Calculated properties

crystal & method & remark & result \\
\hline
the Σ49 (853)[-111] symmetric tilt grain boundary in bcc W & DFT-PBEsol & the same calculation in r2SCAN missed its lab check & σGB (grain boundary energy) 2.373 J/m² \\
the Σ13 (431)[-111] symmetric tilt grain boundary in fcc Cu & DFT-r2SCAN & this method missed its lab check & grain boundary formation energy 0.94 J/m²; ΔV/A 0.28 Å \\
Σ19 (331) twin boundary in B20 CoSi & RPBE & not checked against measurements; the boundary was relaxed in a higher electronic state & σGB (grain boundary energy) 1.413 J/m² \\
Σ37 (750)[001] symmetric tilt grain boundary in bcc Ta & RPBE & the same calculation in r2SCAN missed its lab check & σGB (grain boundary energy) 1.053 J/m² \\
asymmetric 48.9° grain boundary (1 -4 0)/(-10 -2 7) (Σ51) in fcc Rh & RPBE & not checked against measurements & grain boundary formation energy 1.47 J/m² \\
Σ3(11-1)/(-1-15)[1-10] asymmetric tilt GB in bcc Mo & DFT-r2SCAN & this method missed its lab check & grain boundary formation energy 1.083 J/m²; ΔV/A 0.10 Å \\
(31-42) TB in hcp-Hf & DFT-r2SCAN & this method missed its lab check; may depend on the cell's size & grain boundary formation energy 0.923 J/m²; ΔV/A 0.17 Å \\
the Σ11 (995)/(-3 -3 13)[1-10] asymmetric tilt grain boundary in fcc Al & DFT-r2SCAN & this method missed its lab check; a lower structure may exist & grain boundary formation energy 0.513 J/m²; ΔV/A 0.33 Å \\